Relaxed structures from a DFT study of an In dangling bond (backed by two P and one O) near the interface of HfO2 on In-terminated InP(001)

They can include metastable forms and reference structures, such as a clean host or a free molecule. Learned potentials proposed many of the starting structures, and made any amorphous part.

A reaction's end (H2Hf40In48O91P40), relaxed in r2SCAN:
221
Lattice="11.8136 0 0 0 11.8136 0 -0.8021 0.7051 27.9106" pbc="T T T"
O 1.354 1.616 0.231
In 9.144 5.572 0.165
In 11.716 8.744 0.251
In 5.295 9.325 0.302
In 11.594 3.164 0.704
In 2.742 0.146 1.171
H 9.131 1.212 1.228
P 7.12 4.564 1.512
P 4.002 7.578 1.629
P 1.343 4.863 1.685
P 10.038 7.455 1.66
P 7.018 10.631 1.667
P 4.306 1.947 1.859
P 1.044 10.347 1.962
P 10.03 1.804 2.138
In 5.607 6.093 3.008
In 8.41 9.007 3.066
In 2.624 3.329 3.245
In 11.537 6.059 3.236
In 5.621 0.198 3.271
In 8.363 3.265 3.364
In 2.642 8.922 3.351
In 11.435 11.893 3.412
P 7.017 7.526 4.623
P 1.173 1.69 4.671
P 4.177 4.718 4.693
P 9.89 10.395 4.71
P 4.083 10.533 4.733
P 7.025 1.667 4.811
P 9.983 4.663 4.751
P 1.117 7.525 4.803
In 2.591 0.197 6.202
In 11.463 3.118 6.176
In 5.537 3.182 6.214
In 2.66 6.095 6.227
In 8.485 6.122 6.203
In 5.577 9.019 6.158
In 11.44 9.032 6.222
In 8.53 11.96 6.211
P 1.13 4.613 7.641
P 10.022 1.613 7.68
P 4.06 1.696 7.667
P 7.026 4.63 7.706
P 4.104 7.588 7.705
P 9.972 7.563 7.691
P 1.105 10.534 7.681
P 7.061 10.469 7.666
In 8.526 3.109 9.121
In 2.582 3.169 9.146
In 11.476 6.09 9.136
In 5.572 11.996 9.057
In 5.547 6.097 9.207
In 2.578 9.048 9.16
In 8.531 9.021 9.196
In 11.469 11.969 9.226
P 7.047 1.602 10.577
P 1.129 1.712 10.645
P 10.006 4.591 10.579
P 4.101 10.559 10.55
P 3.99 4.663 10.675
P 7.063 7.544 10.672
P 1.096 7.574 10.652
P 10.049 10.418 10.714
In 5.507 3.086 11.968
In 5.558 9.094 12.032
In 2.656 12.042 12.025
In -0.283 3.258 12.126
In 8.555 6.012 12.111
In 8.511 11.906 12.067
In 2.49 6.135 12.229
In 11.456 8.909 12.316
P 9.978 1.688 13.424
P 6.969 4.514 13.443
P 1.296 10.535 13.515
P 4.135 1.646 13.597
P 4.08 7.714 13.552
P 7.011 10.493 13.588
P 9.966 7.328 13.743
P 0.928 4.775 13.782
In 2.807 3.436 14.748
In 11.343 11.874 14.693
In 5.606 6.136 14.794
In 8.301 2.902 14.85
In 8.388 8.888 15
In 2.955 9.393 15.1
In 5.753 12.123 15.084
O 10.162 10.198 15.173
O 3.976 5.069 15.593
In 11.009 6.005 15.783
O 7.223 1.49 15.941
O 9.486 4.317 15.883
O 7.08 7.177 15.884
O 4.473 10.624 16.031
H 2.132 8.96 16.546
O -0.395 7.946 16.719
O 2.503 3.081 16.805
O -0.2 11.83 16.756
Hf 10.703 9.864 17.05
O 0.955 5.653 17.134
O 8.616 9.044 17.161
Hf 3.133 5.114 17.434
O 5.065 1.16 17.602
O 6.999 3.626 17.7
Hf 8.93 4.091 17.787
O 3.002 7.12 17.839
O 6.822 11.243 17.802
O 9.108 2.048 17.915
O 10.256 5.765 17.912
Hf 7.196 7.403 17.871
O -0.053 2.834 17.958
Hf 4.841 10.863 17.963
Hf 7.106 1.523 18.162
Hf 3.394 2.021 18.239
Hf 0.98 7.557 18.217
O 4.4 3.855 18.346
O 5.831 8.809 18.282
O 0.579 9.551 18.343
O 9.753 11.13 18.332
Hf 10.927 1.087 18.377
O 5.471 6.31 18.351
O 2.934 11.788 18.419
Hf 0.072 4.563 18.804
O 7.847 5.61 18.94
Hf 8.108 10.181 19.043
O 2.047 4.853 19.211
Hf 5.988 4.564 19.447
Hf 4.253 7.665 19.411
O 8.501 7.989 19.41
O 3.983 9.777 19.534
O 9.927 4.161 19.607
O 0.458 11.91 19.61
Hf 1.868 10.442 19.666
O 6.3 2.588 19.85
O -0.208 6.854 19.869
O 2.146 8.184 19.938
O 7.732 12.278 19.914
Hf 9.519 6.335 20.018
O 3.087 2.478 20.155
O 10.405 1.504 20.51
O 4.164 5.616 20.499
O 9.502 10.139 20.625
O 6.799 9.839 20.653
O 5.018 12.106 20.685
O 0.314 4.069 20.795
Hf 2.321 4.303 21.167
Hf 10.963 11.483 21.245
O 0.548 9.897 21.335
Hf 6.773 1.41 21.425
O 4.863 7.999 21.368
Hf 4.959 10.209 21.431
Hf 10.244 3.298 21.474
O 6.503 4.986 21.486
O 2.837 11.093 21.482
O 9.307 5.227 21.733
Hf 0.999 7.791 21.706
Hf 3.396 1.264 21.763
O 8.256 2.746 22.057
Hf 8.215 9.93 22.142
O 1.975 2.678 22.315
Hf 5.027 6.135 22.321
O 1.842 5.985 22.358
O 5.013 2.116 22.527
O 8.227 8.007 22.513
O 0.44 12.262 22.616
O 6.749 11.444 22.664
O 9.685 11.254 22.845
O -0.465 7.699 22.924
O 2.304 8.755 22.967
O 3.916 4.542 23.08
Hf 7.868 4.605 23.181
Hf 1.653 10.687 23.243
O -0.619 3.386 23.267
O 4.617 10.179 23.416
O 2.743 0.748 23.743
O 6.543 6.086 23.842
Hf 0.77 2.06 23.909
O 4.062 6.835 24.101
O 6.568 3.277 24.328
O 9.112 5.951 24.305
O 8.094 9.882 24.286
O -0.033 9.983 24.277
Hf 4.637 3.001 24.419
Hf 2.275 5.657 24.396
Hf 8.082 7.76 24.489
O 8.957 3.436 24.636
Hf 6.25 10.853 24.642
O 2.17 3.588 24.682
O 10.853 0.888 24.758
O 0.218 5.874 24.784
O 6.039 8.52 24.792
Hf 3.728 8.816 24.798
Hf 9.98 10.762 24.783
O 5.222 0.894 24.936
Hf -0.087 7.982 24.893
O 2.445 10.374 25.117
Hf 10.445 4.654 25.155
O 1.984 7.593 25.264
O 9.837 8.553 25.391
O 7.859 11.959 25.574
Hf 7.801 2.17 25.717
Hf 5.513 6.566 25.691
Hf 3.408 12.09 25.778
O 1.447 1.226 25.893
O -0.086 3.218 25.894
O 4.897 4.668 25.897
O 4.809 10.423 26.111
O 3.722 2.391 26.388
O 7.368 6.865 26.377
O 4.182 7.76 26.637
Hf -0.574 1.189 26.655
Hf 1.864 3.269 26.674
O 2.23 5.223 26.699
O 10.714 11.039 26.762
O 9.425 1.891 27.022
O 9.813 5.041 27.114
O 0.232 8.159 27.053
O 6.727 2.553 27.243
In 2.051 7.167 27.502
In 5.076 3.569 27.81
O 3.124 11.607 27.75
In 8.359 11.543 27.871

A reaction's end (H2Hf40In48O91P40), relaxed in r2SCAN:
221
Lattice="11.8136 0 0 0 11.8136 0 -0.8021 0.7051 27.9106" pbc="T T T"
In 9.141 5.554 0.133
O 1.29 1.656 0.236
In 5.849 9.284 0.231
In 11.751 8.784 0.254
In 8.798 0.727 0.626
In 11.721 3.308 0.79
In 2.803 0.088 1.036
P 7.151 4.53 1.496
P 10.093 7.437 1.616
P 4.1 7.659 1.586
P 1.473 4.975 1.739
P 4.282 1.953 1.804
P 1.089 10.379 1.944
P 7.574 10.919 2.111
P 10.226 1.927 2.234
In 5.601 6.124 2.949
H 8.301 11.679 3.119
In 8.683 8.889 3.214
In 5.612 0.327 3.302
In 2.695 3.369 3.274
In 11.616 6.121 3.261
In 2.706 8.895 3.288
In 8.437 3.306 3.388
In 11.578 0.15 3.465
P 7.067 7.51 4.609
P 1.3 1.736 4.733
P 4.263 4.743 4.71
P 4.145 10.543 4.681
P 7.084 1.726 4.844
P 10.049 4.723 4.765
P 1.184 7.584 4.83
P 10.062 10.439 4.79
In 5.652 9.047 6.131
In 2.716 0.221 6.221
In 8.597 0.168 6.218
In 11.529 3.159 6.182
In 2.725 6.121 6.219
In 8.548 6.159 6.23
In 5.612 3.238 6.257
In 11.561 9.072 6.307
P 1.192 4.65 7.648
P 10.083 1.648 7.68
P 4.149 1.728 7.697
P 7.099 4.674 7.742
P 4.171 7.622 7.692
P 10.039 7.599 7.715
P 7.119 10.49 7.661
P 1.223 10.583 7.725
In 8.587 3.129 9.137
In 2.633 3.192 9.15
In 5.642 12.009 9.078
In 5.595 6.135 9.216
In 11.53 6.111 9.152
In 8.579 9.046 9.207
In 2.66 9.062 9.185
In 11.529 12.003 9.231
P 7.108 1.622 10.591
P 10.056 4.613 10.593
P 4.166 10.58 10.573
P 1.177 1.743 10.652
P 4.038 4.69 10.674
P 1.149 7.598 10.661
P 7.107 7.573 10.684
P 10.098 10.448 10.713
In 5.545 3.101 11.963
In 2.694 12.058 12.025
In -0.242 3.275 12.139
In 8.585 6.024 12.115
In 5.6 9.104 12.057
In 8.559 11.921 12.085
In 2.528 6.146 12.235
In -0.322 8.928 12.317
P 10.021 1.704 13.442
P 6.994 4.53 13.445
P 1.322 10.558 13.509
P 4.169 1.663 13.59
P 4.108 7.722 13.563
P 7.047 10.509 13.6
P 9.995 7.341 13.741
P 0.959 4.796 13.786
In 2.827 3.438 14.743
In 11.375 11.883 14.713
In 8.32 2.908 14.844
In 5.612 6.128 14.809
In 8.406 8.887 14.998
In 2.952 9.39 15.098
In 5.755 12.117 15.088
O 10.19 10.199 15.168
O 3.975 5.074 15.61
In 10.997 6.009 15.79
O 7.221 1.504 15.926
O 9.491 4.328 15.89
O 7.095 7.168 15.883
O 4.452 10.637 16.023
H 2.108 8.969 16.533
O -0.416 7.941 16.734
O 2.478 3.078 16.793
O -0.188 11.829 16.775
O 0.917 5.638 17.142
O 8.604 9.052 17.15
Hf 10.701 9.869 17.051
Hf 3.086 5.108 17.432
O 5.03 1.168 17.584
O 6.967 3.638 17.675
Hf 8.898 4.103 17.785
O 2.956 7.116 17.84
O 6.79 11.249 17.76
O 9.089 2.062 17.908
O 10.23 5.772 17.936
Hf 7.169 7.409 17.867
O -0.046 2.815 17.981
Hf 4.807 10.871 17.959
Hf 7.081 1.531 18.126
Hf 3.357 2.017 18.238
Hf 0.941 7.543 18.244
O 4.354 3.856 18.349
O 5.442 6.314 18.337
O 5.799 8.815 18.256
O 9.721 11.147 18.293
Hf 10.904 1.082 18.392
O 0.56 9.541 18.353
O 2.898 11.787 18.425
Hf 0.036 4.549 18.815
O 7.814 5.611 18.94
Hf 8.081 10.194 19.004
O 2.006 4.859 19.224
Hf 5.951 4.565 19.427
Hf 4.218 7.659 19.402
O 8.482 7.99 19.392
O 3.946 9.769 19.52
O 9.892 4.14 19.601
O 0.426 11.895 19.629
Hf 1.84 10.432 19.685
O 6.27 2.586 19.819
O -0.247 6.858 19.899
O 7.694 12.271 19.869
Hf 9.481 6.337 20.021
O 2.113 8.175 19.957
O 3.042 2.476 20.157
O 10.368 1.484 20.518
O 4.121 5.628 20.482
O 6.79 9.808 20.61
O 9.487 10.151 20.585
O 4.966 12.097 20.628
O 0.271 4.056 20.808
Hf 2.282 4.291 21.181
Hf 10.936 11.469 21.272
Hf 6.724 1.388 21.376
O 4.843 7.993 21.353
O 0.507 9.885 21.354
Hf 4.956 10.207 21.398
Hf 10.209 3.278 21.468
O 6.455 4.971 21.458
O 2.795 11.077 21.505
O 9.265 5.196 21.721
Hf 0.951 7.787 21.723
Hf 3.326 1.24 21.754
O 8.204 2.711 22.044
Hf 8.212 9.871 22.097
O 1.918 2.657 22.321
Hf 4.982 6.131 22.301
O 1.779 5.973 22.37
O 4.961 2.061 22.509
O 8.247 7.942 22.458
O 6.715 11.4 22.577
O 0.421 12.251 22.644
O 9.667 11.182 22.858
O 3.853 4.516 23.023
O -0.501 7.702 22.956
O 2.262 8.755 22.985
Hf 7.815 4.584 23.138
O 11.135 3.345 23.278
Hf 1.598 10.669 23.296
O 4.608 10.158 23.363
O 2.75 0.789 23.794
O 6.511 6.068 23.799
Hf 0.727 2.036 23.947
O 4.01 6.8 24.076
O 6.453 3.311 24.245
O 8.038 9.794 24.226
O 9.073 5.886 24.288
Hf 4.504 2.979 24.359
Hf 2.203 5.658 24.405
Hf 8.046 7.703 24.447
O -0.081 9.987 24.357
O 8.859 3.377 24.629
Hf 6.253 10.842 24.562
O 2.141 3.565 24.683
O 6.008 8.444 24.742
O 10.854 0.836 24.802
O 0.153 5.844 24.809
Hf 3.711 8.809 24.773
Hf 9.845 10.751 24.843
Hf -0.138 7.988 24.926
O 5.345 0.951 24.984
Hf 10.391 4.595 25.147
O 2.425 10.369 25.133
O 1.944 7.571 25.262
O 7.939 11.96 25.266
O 9.771 8.525 25.408
Hf 7.599 2.082 25.485
Hf 5.485 6.547 25.658
O -0.117 3.149 25.847
Hf 3.453 12.049 25.824
O 4.862 4.637 25.872
O 4.789 10.402 25.933
O 1.415 1.145 26.015
O 7.35 6.802 26.343
O 3.693 2.379 26.36
O 4.159 7.718 26.595
Hf -0.676 1.172 26.692
Hf 1.821 3.235 26.678
O 2.18 5.194 26.729
O 9.26 1.888 26.915
O 10.442 11.068 26.873
O 9.847 5.02 27.129
O 0.241 8.182 27.065
O 6.679 2.453 27.243
In 2.09 7.194 27.512
In 5.017 3.599 27.764
O 3.38 11.619 27.786

A reaction's end (H2Hf40In48O91P40), relaxed in r2SCAN:
221
Lattice="11.8136 0 0 0 11.8136 0 -0.8021 0.7051 27.9106" pbc="T T T"
O 1.349 1.587 0.206
In 9.106 5.526 0.16
In 5.14 9.194 0.151
In 11.707 8.865 0.27
In 9.286 11.298 0.582
In 11.489 3.05 0.739
In 2.734 0.133 1.134
P 7.144 4.496 1.523
P 6.771 10.678 1.504
P 1.316 4.775 1.63
P 10.132 7.389 1.624
P 3.97 7.518 1.654
P 4.298 1.943 1.827
P 1.063 10.366 2.034
P 9.934 1.604 2.057
H 7.125 9.587 2.366
In 5.648 6.055 2.974
In 2.654 3.337 3.225
In 11.605 5.976 3.235
In 5.561 0.231 3.278
In 8.453 3.158 3.322
In 11.512 0.227 3.437
In 8.882 8.711 3.374
In 2.658 8.91 3.366
P 7.054 7.492 4.633
P 1.283 1.72 4.741
P 10.006 4.622 4.744
P 4.217 4.716 4.686
P 7.041 1.638 4.8
P 1.138 7.493 4.808
P 4.118 10.502 4.755
P 10.023 10.466 4.782
In 2.661 0.184 6.241
In 11.507 3.12 6.19
In 5.568 3.165 6.205
In 2.696 6.079 6.23
In 8.529 6.064 6.229
In 5.627 9.017 6.183
In 8.526 11.958 6.239
In 11.519 9.008 6.277
P 10.054 1.605 7.68
P 4.113 1.694 7.696
P 1.166 4.613 7.66
P 7.047 4.604 7.717
P 10.001 7.546 7.7
P 4.142 7.575 7.706
P 1.161 10.531 7.713
P 7.096 10.454 7.698
In 8.561 3.094 9.134
In 5.61 11.991 9.087
In 2.614 3.163 9.159
In 5.576 6.085 9.216
In 11.51 6.084 9.153
In 2.626 9.033 9.182
In 8.569 9.002 9.218
In 11.493 11.962 9.237
P 7.083 1.598 10.596
P 1.153 1.706 10.648
P 10.031 4.587 10.585
P 4.134 10.555 10.568
P 4.017 4.659 10.684
P 7.086 7.535 10.681
P 1.126 7.572 10.664
P 10.076 10.414 10.726
In 5.53 3.08 11.978
In 5.585 9.085 12.048
In 2.678 12.039 12.032
In -0.256 3.254 12.131
In 8.575 6.002 12.12
In 8.538 11.899 12.088
In 2.515 6.128 12.24
In -0.332 8.907 12.329
P 10.002 1.691 13.43
P 6.985 4.513 13.449
P 1.314 10.538 13.517
P 4.151 1.646 13.601
P 4.098 7.71 13.56
P 7.026 10.494 13.6
P 9.981 7.329 13.744
P 0.943 4.778 13.781
In 2.819 3.437 14.749
In 11.363 11.877 14.698
In 5.618 6.128 14.806
In 8.321 2.902 14.854
In 8.401 8.886 15.003
In 2.961 9.386 15.104
In 5.758 12.121 15.098
O 10.176 10.2 15.165
O 3.978 5.074 15.597
In 10.999 6.016 15.794
O 7.229 1.498 15.934
O 9.488 4.328 15.885
O 7.093 7.173 15.885
O 4.464 10.629 16.029
H 2.114 8.958 16.535
O -0.407 7.956 16.724
O 2.491 3.092 16.801
O -0.197 11.84 16.759
O 0.939 5.663 17.13
Hf 10.701 9.878 17.051
O 8.612 9.057 17.156
Hf 3.117 5.126 17.433
O 5.052 1.174 17.582
O 6.983 3.643 17.687
Hf 8.912 4.109 17.787
O 2.986 7.132 17.838
O 6.808 11.258 17.779
O 9.096 2.068 17.908
O 10.24 5.782 17.916
Hf 7.18 7.413 17.873
O -0.062 2.847 17.955
Hf 4.827 10.875 17.963
Hf 7.094 1.539 18.15
Hf 3.383 2.031 18.233
Hf 0.966 7.565 18.224
O 4.382 3.871 18.347
O 5.455 6.323 18.35
O 5.815 8.822 18.265
O 0.57 9.559 18.34
O 9.738 11.151 18.315
Hf 10.914 1.102 18.377
O 2.919 11.8 18.412
Hf 0.055 4.573 18.804
O 7.828 5.619 18.947
Hf 8.093 10.196 19.021
O 2.029 4.88 19.21
Hf 4.236 7.677 19.415
O 8.484 7.997 19.402
Hf 5.969 4.58 19.45
O 3.966 9.786 19.525
O 9.91 4.175 19.606
O 0.438 11.918 19.606
Hf 1.853 10.457 19.667
O 6.288 2.603 19.837
O -0.229 6.87 19.878
O 2.129 8.195 19.941
O 7.713 12.289 19.894
Hf 9.498 6.347 20.025
O 3.066 2.493 20.145
O 10.38 1.515 20.499
O 4.148 5.633 20.499
O 6.781 9.839 20.62
O 9.484 10.14 20.602
O 4.993 12.123 20.649
O 0.3 4.074 20.788
Hf 2.308 4.319 21.165
Hf 10.93 11.494 21.239
O 0.522 9.91 21.333
Hf 6.758 1.422 21.409
O 4.841 8.013 21.372
Hf 4.952 10.232 21.416
Hf 10.223 3.31 21.472
O 6.482 5.003 21.489
O 2.816 11.104 21.474
Hf 3.377 1.274 21.749
O 9.29 5.235 21.736
Hf 0.967 7.803 21.703
O 8.234 2.754 22.047
Hf 8.19 9.912 22.114
O 1.965 2.692 22.305
Hf 5.007 6.146 22.329
O 1.809 5.996 22.353
O 5 2.123 22.511
O 8.197 7.987 22.493
O 6.713 11.438 22.61
O 0.411 12.286 22.594
O 9.647 11.241 22.828
O -0.49 7.725 22.931
O 2.282 8.768 22.961
O 3.906 4.548 23.062
Hf 7.848 4.614 23.187
Hf 1.597 10.7 23.235
O -0.632 3.412 23.252
O 4.611 10.198 23.393
O 2.718 0.751 23.72
Hf 0.745 2.084 23.888
O 6.508 6.079 23.86
O 4.015 6.826 24.123
O 8.025 9.862 24.245
O 6.56 3.281 24.335
O 9.076 5.964 24.316
O -0.085 10.029 24.281
Hf 4.63 3.023 24.405
Hf 2.209 5.685 24.398
Hf 8.033 7.76 24.477
O 8.946 3.454 24.617
Hf 6.238 10.913 24.612
O 10.819 0.918 24.724
O 2.15 3.614 24.671
Hf 3.706 8.835 24.745
O 0.169 5.915 24.801
O 5.985 8.488 24.771
Hf 9.86 10.81 24.795
O 5.202 0.92 24.904
Hf -0.137 8.05 24.899
O 2.419 10.382 25.09
Hf 10.414 4.676 25.18
O 1.943 7.623 25.275
O 9.777 8.585 25.38
O 7.928 12.004 25.373
Hf 7.82 2.153 25.704
Hf 5.474 6.591 25.709
Hf 3.377 12.108 25.731
O 1.42 1.246 25.851
O -0.093 3.244 25.876
O 4.918 4.668 25.925
O 4.786 10.45 26.047
O 3.695 2.396 26.373
O 7.327 6.89 26.399
Hf -0.589 1.195 26.61
Hf 1.838 3.287 26.66
O 2.218 5.245 26.677
O 4.152 7.842 26.657
O 10.656 11.073 26.745
O 9.444 1.992 26.987
O 9.79 5.033 27.138
O 0.183 8.224 27.07
O 6.697 2.393 27.254
In 1.969 7.173 27.495
O 3.037 11.562 27.681
In 5.103 3.519 27.785

A reaction's end (H2Hf40In48O91P40), relaxed in r2SCAN:
221
Lattice="11.8136 0 0 0 11.8136 0 -0.8021 0.7051 27.9106" pbc="T T T"
O 1.327 1.621 0.225
In 9.14 5.595 0.167
In 11.666 8.825 0.236
In 5.267 9.264 0.239
H 9.579 10.477 0.235
In 8.755 0.173 0.604
In 11.532 3.124 0.738
In 2.721 0.135 1.14
P 7.152 4.507 1.499
P 10.031 7.491 1.643
P 4.001 7.556 1.634
P 1.318 4.846 1.659
P 6.923 10.552 1.748
P 4.302 1.922 1.847
P 1.031 10.362 1.983
P 10.01 1.706 2.145
In 5.632 6.065 2.989
In 8.459 9.011 3.096
In 2.632 3.34 3.229
In 11.545 6.083 3.213
In 5.59 0.211 3.318
In 2.639 8.923 3.337
In 8.415 3.217 3.355
In 11.488 0.143 3.467
P 7.034 7.516 4.609
P 1.24 1.714 4.716
P 4.193 4.715 4.683
P 10.001 4.668 4.73
P 9.928 10.414 4.72
P 4.081 10.517 4.745
P 7.037 1.665 4.819
P 1.126 7.525 4.799
In 2.627 0.199 6.234
In 11.483 3.136 6.171
In 5.551 3.186 6.216
In 2.674 6.093 6.217
In 8.504 6.116 6.193
In 5.595 9.005 6.154
In 11.455 9.03 6.227
In 8.543 11.955 6.217
P 1.147 4.622 7.646
P 10.038 1.622 7.671
P 4.091 1.701 7.687
P 7.042 4.633 7.703
P 4.114 7.585 7.701
P 9.985 7.559 7.69
P 1.121 10.534 7.686
P 7.072 10.462 7.665
In 8.541 3.111 9.12
In 2.595 3.173 9.15
In 11.49 6.094 9.14
In 5.596 11.992 9.068
In 5.561 6.097 9.205
In 2.593 9.047 9.163
In 8.544 9.018 9.195
In 11.479 11.976 9.223
P 7.067 1.605 10.582
P 1.139 1.715 10.644
P 10.018 4.594 10.579
P 4.114 10.56 10.553
P 4.004 4.666 10.676
P 7.074 7.545 10.672
P 1.108 7.578 10.656
P 10.059 10.422 10.71
In 5.518 3.086 11.968
In 5.57 9.094 12.034
In 2.666 12.045 12.024
In -0.272 3.26 12.127
In 8.564 6.013 12.112
In 8.525 11.908 12.074
In 2.501 6.136 12.231
In -0.348 8.915 12.316
P 9.991 1.691 13.428
P 6.977 4.517 13.442
P 1.304 10.541 13.513
P 4.143 1.651 13.597
P 4.089 7.716 13.552
P 7.018 10.497 13.59
P 9.973 7.333 13.742
P 0.936 4.78 13.781
In 11.354 11.879 14.699
In 8.31 2.906 14.849
In 2.814 3.44 14.751
In 5.61 6.135 14.795
In 8.394 8.891 15
In 2.956 9.391 15.099
In 5.753 12.121 15.088
O 10.172 10.201 15.172
O 3.978 5.075 15.598
In 11.007 6.012 15.787
O 7.223 1.496 15.935
O 9.488 4.324 15.885
O 7.083 7.176 15.884
O 4.463 10.629 16.032
H 2.119 8.949 16.533
O -0.402 7.95 16.728
O 2.5 3.089 16.806
O -0.194 11.834 16.761
O 0.949 5.658 17.135
Hf 10.706 9.872 17.051
O 8.611 9.051 17.157
Hf 3.127 5.123 17.437
O 5.056 1.168 17.594
O 6.991 3.634 17.693
Hf 8.922 4.098 17.787
O 2.994 7.128 17.848
O 6.813 11.25 17.786
O 9.103 2.056 17.912
O 10.252 5.771 17.918
Hf 7.184 7.409 17.87
O -0.052 2.834 17.96
Hf 4.832 10.87 17.965
Hf 7.099 1.53 18.149
Hf 3.387 2.027 18.241
Hf 0.973 7.562 18.227
O 5.818 8.816 18.27
O 0.58 9.556 18.345
O 9.745 11.141 18.319
Hf 10.921 1.09 18.383
O 4.39 3.864 18.351
O 5.46 6.318 18.357
O 2.925 11.794 18.423
Hf 0.066 4.563 18.803
O 7.838 5.614 18.939
Hf 8.101 10.188 19.027
O 2.039 4.863 19.213
Hf 5.98 4.573 19.445
Hf 4.243 7.675 19.422
O 8.496 7.991 19.401
O 3.978 9.785 19.538
O 9.921 4.163 19.606
O 0.447 11.91 19.617
Hf 1.863 10.448 19.678
O 6.293 2.595 19.842
O -0.217 6.864 19.879
O 2.138 8.192 19.95
O 7.72 12.28 19.898
Hf 9.513 6.342 20.013
O 3.077 2.485 20.157
O 10.392 1.504 20.513
O 4.15 5.628 20.507
O 6.793 9.826 20.627
O 9.496 10.14 20.609
O 4.999 12.118 20.662
O 0.308 4.066 20.79
Hf 2.314 4.309 21.169
O 0.538 9.903 21.346
Hf 10.95 11.484 21.256
Hf 6.763 1.411 21.406
O 4.847 8.01 21.384
Hf 4.968 10.229 21.433
Hf 10.239 3.3 21.474
O 6.491 5.003 21.484
O 2.828 11.097 21.495
O 9.301 5.232 21.731
Hf 0.982 7.799 21.716
Hf 3.38 1.266 21.763
O 8.237 2.749 22.046
Hf 8.206 9.905 22.122
O 1.974 2.686 22.32
Hf 5.011 6.142 22.332
O 1.821 5.987 22.362
O 5.007 2.107 22.53
O 8.208 7.983 22.501
O 6.714 11.416 22.609
O 0.431 12.274 22.617
O 9.666 11.229 22.84
O -0.478 7.72 22.938
O 2.293 8.76 22.981
O 3.917 4.537 23.073
Hf 7.859 4.623 23.16
O -0.609 3.399 23.251
Hf 1.624 10.692 23.263
O 4.615 10.198 23.418
O 2.733 0.759 23.756
Hf 0.757 2.072 23.914
O 6.519 6.073 23.855
O 4.027 6.807 24.13
O 6.558 3.283 24.337
O 9.087 5.955 24.312
O 8.04 9.854 24.264
O -0.063 10.024 24.297
Hf 4.611 3.007 24.408
Hf 2.22 5.674 24.406
Hf 8.044 7.755 24.485
O 8.966 3.445 24.579
Hf 6.247 10.892 24.614
O 10.835 0.92 24.747
O 2.182 3.594 24.689
O 0.181 5.903 24.803
O 5.993 8.48 24.77
Hf 3.729 8.813 24.781
Hf 9.879 10.807 24.81
O 5.225 0.913 24.935
Hf -0.119 8.044 24.908
O 2.449 10.374 25.123
Hf 10.427 4.675 25.177
O 1.959 7.609 25.282
O 7.955 12.038 25.278
O 9.793 8.579 25.394
Hf 7.822 2.155 25.607
Hf 5.491 6.558 25.712
Hf 3.4 12.093 25.775
O 1.429 1.226 25.912
O -0.078 3.236 25.869
O 4.967 4.627 25.956
O 4.829 10.441 26.095
O 3.716 2.388 26.393
O 7.344 6.882 26.387
Hf -0.616 1.201 26.642
Hf 1.848 3.275 26.679
O 2.231 5.234 26.686
O 4.175 7.789 26.651
O 10.672 11.074 26.751
O 9.405 2.023 26.963
O 9.798 5.051 27.128
O 0.196 8.205 27.067
O 6.74 2.268 27.301
In 1.999 7.176 27.503
O 3.127 11.589 27.744
In 5.121 3.48 27.808
